Simulation summary

We ran PBE-D4 on Mg(pyrazine)2TiF6 and found that its free diameter of the channel bottleneck is 3.58 Å, its binding energy of CO2 is 48.6 kJ mol⁻¹, its binding energy of C2H2 is 51.8 kJ mol⁻¹ and its binding energy E_bind for Xe is 35.2 kJ mol⁻¹.